1. non-crystalline SiCN hydrogenated to 39 at.% H (cell formula Si36N22C28H54), reaction Si-H + HF → Si-F + H2 of one molecule with one Si-H bond, at one 1.49 Å bond picked as typical, with the attacked Si bonded to 1 H and 3 C, and the leaving H to 1 Si, in the product: r2SCAN+rVV10 (remark: the glass is a bond-switching model) Bader charge on Si at the site of attack 2.92 e, net atomic charge of the molecule's F from Bader analysis -0.87 e